FeRuAlSi (space group F4̄3m, cubic); r2SCAN meta-GGA; states at the Fermi level 0.59 per eV per atom
CaMg₂Si₂ (space group I4/mmm, tetragonal); r2SCAN meta-GGA (remark: metallic, and in good metals electrons carry most of the heat); bulk over shear modulus 1.62; longitudinal sound speed 6.87 km/s; transverse sound speed 4.00 km/s; mean sound speed 4.43 km/s; Debye temperature 476 K; minimum lattice thermal conductivity 1.1 W/(m K)